DFT results

yttrium niobate (P2₁, monoclinic) (under biaxial strain of -2.4% in the (100) plane) was studied in DFT-PBEsol, where its longest Nb–X distance (X = first-shell neighbor) equals 2.133 Å and its relative change in the (100) interplanar spacing equals 1.837 %.

Within PBE+D3(BJ), NbW3Se8 (Pmm2) is found to have a longest Nb–X distance (X = first-shell neighbor) of 2.583 Å.